Computed values

Within DFT-r2SCAN, Al3P2As in C2/m (Immm order) is found to have an electronic density of states near the Fermi level (within about 0.4 eV) of 0.276 states/eV per atom.
Within DFT-PBEsol, orthorhombic SiGe10C3 in Imm2, no. 44 (remark: doubtful) is found to have an electronic density of states near the Fermi level (within about 0.4 eV) of 0.186 states/eV per atom.
Within DFT-r2SCAN, trigonal VMo2TaS8 in P3m1, no. 156 is found to have an electronic density of states near the Fermi level (within about 0.4 eV) of 0.198 states/eV per atom, a degree of spin polarisation around EF of -29.22 % and a largest local magnetic moment (spin contribution) of 1.039 μ_B.
Within DFT-PBEsol, monoclinic Cd5Al2 in C2/c, no. 15 is found to have an electronic density of states near the Fermi level (within about 0.4 eV) of 0.343 states/eV per atom.